* isolated slab with 8 metal-atom layers built from bulk P42/nmc Hf0.5Zr0.5O2 in the (100) orientation, indexed using lattice parameters 3.6, 3.6 and 5.2 Å, alternating planes of hafnium and zirconium, uptake of 1 NH3 per 37 Å² cell on each face: one-shot HSE06 on r2SCAN+rVV10 orbitals and geometries (remark: not checked against measurements; it may have no barrier to the lower form; only metastable) surface formation energy (mean of both faces, relative to the crystal and free NH3 at 0 K) 0.91 J/m2, relative energy ΔE taking the bulk m-phase (P21/c) and isolated NH3 at 0 K as zero 387.4 meV per cation